Calculated properties

DFT (PBEsol) run on orthorhombic Pb2MgZnS4 (space group Pmm2, #25) finished: hole effective mass (harmonic mean over directions) = 0.351 mₑ
DFT (r2SCAN) run on TlHBr2 (space group I4/mcm), +4.5% shear strain between [110] and [001] finished: hole effective mass (harmonic mean over directions) = 0.614 mₑ, strain energy Es = 1.072 meV per atom, shearing stress (τ) = 0.274 GPa
PET-OMat-S (machine-learned potential) run on orthorhombic Ge2Si11C (space group Imm2, #44) finished: lowest ω_opt(Γ) (< 0 if imaginary) = 73.68 1/cm
PET-MAD-S 1.6 (machine-learned potential) run on tetragonal LuNiGa5 (space group P4/mmm, #123), +4.5% biaxial strain parallel to (001) finished: strain energy Es = 28.02 meV per atom, ⟨σ∥⟩ (tension positive) = 5.638 GPa
MACE-MPA-0 (machine-learned potential) run on orthorhombic Ti2Ni3 (space group Cmcm, #63) finished: lowest ω_opt(Γ) (< 0 if imaginary) = 100.5 1/cm
MACE-MPA-0 (machine-learned potential) run on Ir2PtNi (space group Pmm2) finished: shear modulus (VRH average) = 122.9 GPa, Young's modulus (Voigt–Reuss–Hill average) = 324.3 GPa, ΔE relative to I-4m2 = -23.41 meV per atom, Voigt-Reuss-Hill Poisson ratio ν_VRH = 0.320, longitudinal sound velocity vl (polycrystalline) = 4.950 km s⁻¹, transverse sound velocity vt of the polycrystalline aggregate = 2.548 km s⁻¹
SevenNet-0 (machine-learned potential) run on tetragonal KScSe2 (space group P4/mbm, #127) (remark: doubtful: the cell is unstable against strain in DFT) finished: C11 = 36.63 GPa, C12 = 4.26 GPa, C13 = 5.56 GPa, C33 = 83.21 GPa, C44 = 0.12 GPa
hybrid DFT (HSE06) run on orthorhombic silver tetrathioarsenate (Ag3AsS4) (space group Pmn2_1, #31), at p = 2 GPa finished: calculated band-gap energy = 1.77 eV
PBEsol+DMFT run on δ-Al3Ni2 (space group P-3m1, #164), +2.25% shear, axes [1-100] and [0001] finished: highest long-lived on-site d-electron moment in the paramagnetic (PM) phase = 0.000 Bohr magnetons, maximum equal-time d-shell moment = 0.938 Bohr magnetons, mass enhancement factor = 1.101
WC run on tetragonal Ta2Ir (space group I4/mmm, #139) finished: V/N = 16.6 Å³ per atom
r2SCAN+D3(BJ) run on C18H10Cl2O2S2 (space group P21/c) finished: E_f = -0.16 eV atom⁻¹
DFT (r2SCAN) run on trigonal HfTaFe4 (space group P-3m1, #164) finished: calculated band-gap energy = 0.00 eV
N12 run on orthorhombic Co6AgRu2Al6 (space group Fmmm, #69) finished: net magnetic moment μ = 0.45 μB/atom
DFT (PBEsol) run on rhombohedral bismuth monophosphide (BiP) (space group R-3m, #166), at p = 0.5 GPa finished: density of electronic states g(E) within roughly 0.2 eV on either side of the Fermi level = 0.117 states/eV per atom, enthalpy with the C2/m phase taken as zero = 59.66 meV per atom
DFT (r2SCAN) run on monoclinic BaAl2ZrO6 (space group P2_1/c, #14) finished: calculated band-gap energy = 4.62 eV
DFT (r2SCAN) run on tetragonal NbRu2Pt (space group P4/mmm, #123) finished: V/N = 14.8 Å³ per atom
DFT (r2SCAN) run on monoclinic SrGeP2O8 (space group C2/m, #12) finished: minimum first-shell distance around P = 1.504 Å, maximum first-shell P–neighbour separation r_max = 1.556 Å
DFT (PBEsol) run on trigonal In4Al2PAs5 (space group P3m1, #156) (remark: without LO-TO splitting) finished: highest optical phonon frequency at Γ = 417 1/cm
revTPSS run on trigonal ordered In0.25Al0.75P (space group P3m1, #156) finished: calculated smallest direct gap = 1.896 eV
rVV10 run on tetragonal MnTaMoIr (space group P4_2/mmc, #131) finished: net magnetic moment μ = 0.77 μB/atom
MACE-MPA-0 (machine-learned potential) run on monoclinic In2Ga2SnO8 (space group C2/m, #12) (remark: doubtful: it relaxed to a cell whose proportions differ from the given one's by over 8%) finished: V/N = 13.2 Å³ per atom
HSEsol run on trigonal BaAl2Hf2O8 (space group P-3, #147) finished: electron band mass = 0.50 mₑ
HSE06+D3(BJ) run on trigonal Zr2TiMoS8 (space group P-3m1, #164) (remark: doubtful: it includes the strain energy of another functional's geometry) finished: E_f = -1.39 eV atom⁻¹
DFT (PBEsol) run on trigonal CdZrN2 (space group P3m1, #156) finished: electron band mass = 0.26 mₑ